Simulation summary

At the PBEsol on r2SCAN geometries level, the four-layer hexagonal inclusion on (111) in boron nitride (F-43m) (both interfaces combined) (remark: not checked against measurements) shows a fault energy per unit area of 377 mJ/m².
At the DFT (r2SCAN) level, the extrinsic-type stacking fault on the (0001) plane of gallium arsenide (P6_3mc) (remark: not checked against measurements) shows a fault energy per unit area of -82.2 mJ/m² and an unrelaxed fault energy of -79.6 mJ/m².
At the HSE06 on r2SCAN geometries level, the I2 stacking fault on (0001) in GaP (P63mc) shows a fault energy per unit area of -44.0 mJ/m².
According to DFT (r2SCAN), the antiphase boundary on (110) in InAs (F-43m) (after sliding sideways from the ideal structure, under 2% tensile biaxial strain in the plane) (remark: not checked against measurements) has a fault energy per unit area of 408 mJ/m².